Calculated properties

Calculations on F/Au(111) with 1.1 F atoms nm⁻² adsorbed on the originally clean surface (0.87 nm² cell) with rev-vdW-DF2//r2SCAN+rVV10 (remark: r2SCAN+rVV10 missed its lab check on level shifts) yield a work function of 5.71 eV and a change in work function from the unmodified surface of 0.27 eV.